r²SCAN+rVV10//rev-vdW-DF2 gives the reaction Co(iPr-amd)2* → Co(iPr-amd)* + iPr-amd* on Si-terminated CoSi2(111) precovered with 0.7 iPr-amd per nm² (1.49 nm² cell, iPr-amd: N,N'-diisopropylacetamidinate) (remark: the same calculation in rev-vdW-DF2 missed its lab check on clean surfaces' barriers; a lower path may have been missed; only an estimate, as no saddle converged; may be bound too weakly, as this method favours another spin) an intrinsic activation energy of the surface step, from the adsorbed reactant of 1.70 eV and a transition-state energy relative to the gas-phase reactant of 0.11 eV.
r²SCAN+rVV10//rev-vdW-DF2 gives the reaction CCH2CH2CCCHCHC* → CCH2CH2C* + CCHCHC* on Ir(111) precovered with 3.9 N per nm² (1.03 nm² cell) (remark: the same calculation in rev-vdW-DF2 missed its lab check on clean surfaces' barriers) an intrinsic activation energy of the surface step, from the adsorbed reactant of 1.69 eV, an activation barrier for the back reaction starting from separately adsorbed products of 1.72 eV and a difference in gas-referenced transition-state energy between the covered and clean surfaces (covered − clean) of 1.42 eV.
RPBE//rev-vdW-DF2 gives the reaction Ru(acac)2(CO)2* → Ru(acac)(CO)2* + acac* on Ru(0001) precovered with 13.2 Al per nm² (1.59 nm² cell, acac: acetylacetonate) (remark: the surface itself rearranges; the search may have missed a lower arrangement of the layer) an intrinsic activation energy of the surface step, from the adsorbed reactant of 0.88 eV and a transition-state energy relative to the gas-phase reactant of 0.85 eV.
optB88-vdW//rev-vdW-DF2 predicts that the bond scission of adsorbed Al(CH3)F2 that gives Al(CH3)F* and F* on rhodium (100) (remark: the same calculation in rev-vdW-DF2 missed its lab check) has an intrinsic activation energy of the surface step, from the adsorbed reactant of 0.90 eV and a transition-state energy relative to the gas-phase reactant of -0.41 eV.
r²SCAN+rVV10//rev-vdW-DF2 gives the loss of one H atom from adsorbed CH2OH to the Al/Ru-terminated RuAl(110) surface, leaving HCHO* and H* (remark: the same calculation in rev-vdW-DF2 missed its lab check; the slab's lower magnetic state isn't used) an intrinsic activation energy of the surface step, from the adsorbed reactant of 0.78 eV.
rev-vdW-DF2 predicts that the dissociation of adsorbed CH3CH into adsorbed CH3C and H on Si/Ti-terminated C54 TiSi2(131) (a < b < c setting) (remark: this method missed its lab check) has an intrinsic activation energy of the surface step, from the adsorbed reactant of 0.79 eV.
RPBE//rev-vdW-DF2 predicts that the formation of SiH2Cl* and H* from SiH3Cl* on the Ni/Si-terminated NiSi(111) slab with PF3 preadsorbed at a surface density of 2.6 nm⁻² (supercell area of 1.16 nm²) (remark: an adsorbed state may be short-lived; the reactant is unbound in this method, so this means little) has an intrinsic activation energy of the surface step, from the adsorbed reactant of 0.64 eV.
optB88-vdW//rev-vdW-DF2 gives the dissociation of adsorbed BH3 into adsorbed BH2 and H on I-precovered Mo(321) (6.3 I atoms per nm²) (supercell area of 1.11 nm²) (remark: the same calculation in rev-vdW-DF2 missed its lab check on clean surfaces' barriers) an intrinsic activation energy of the surface step, from the adsorbed reactant of 0.28 eV, an activation barrier for the back reaction starting from separately adsorbed products of 0.73 eV and a difference in gas-referenced transition-state energy between the covered and clean surfaces (covered − clean) of 0.89 eV.
RPBE//rev-vdW-DF2 predicts that the reaction AlCl3* → AlCl2* + Cl* on Al-terminated θ-CuAl2(001) precovered with 1.1 iPr-amd per nm² (1.83 nm² cell, iPr-amd: N,N'-diisopropylacetamidinate) has an intrinsic activation energy of the surface step, from the adsorbed reactant of 0.27 eV and a transition-state energy relative to the gas-phase reactant of -0.59 eV.
r²SCAN+rVV10//rev-vdW-DF2 predicts that Zr–CH3CH(CH2)CH3 bond cleavage in Zr(CH3CH(CH2)CH3)F3* to ZrF3* + CH3CH(CH2)CH3* on the Al-terminated (110) surface of D023-ZrAl3 (remark: the same calculation in rev-vdW-DF2 missed its lab check) has an intrinsic activation energy of the surface step, from the adsorbed reactant of 1.29 eV.
optB88-vdW//rev-vdW-DF2 gives AlH(CH3)2(ads) → AlH(CH3)(ads) + CH3(ads) on NiAl(100) with Al termination (remark: the same calculation in rev-vdW-DF2 missed its lab check; the saddle has no imaginary mode on a rigid slab; the top lies below the separated reactants or products) an intrinsic activation energy of the surface step, from the adsorbed reactant of -0.01 eV and a transition-state energy relative to the gas-phase reactant of -2.15 eV.
optB88-vdW//rev-vdW-DF2 predicts that the reaction Si3H8* → SiH3SiH2SiH2* + H* on Co/Si-terminated CoSi(100) precovered with 1.9 (Cp) per nm² (1.56 nm² cell) (remark: the same calculation in rev-vdW-DF2 missed its lab check on clean surfaces' barriers; an adsorbate has partly split; an adsorbed state may be short-lived; it may split as it lands) has an intrinsic activation energy of the surface step, from the adsorbed reactant of 0.28 eV.